- Mg2CdZnO4 (Pm), +0.8% biaxial strain in the (001) plane: PBEsol (remark: doubtful) mean electronic dielectric constant ε$_∞$ 4.199, mean long-wavelength refractive index 2.049